Computed values

Compound  Symmetry  System  Method  Result
ordered CdS0.5Se0.5  No. 166  -  DFT-r2SCAN  a-axis length 3.946 Å; cell length c 19.33 Å
Bi2TeSSe  -  two-dimensional structure  DFT-PBEsol  CBM depth below vacuum 4.93 eV
Bi2SeS2  No. 62  -  DFT-PBE  enthalpy of formation -0.35 eV/atom
laitakarite (Bi4Se3)  R-3m  neutral C interstitial, 28-atom cell  r2SCAN+D3(BJ)  calculated E_LUMO − E_HOMO 0.000 eV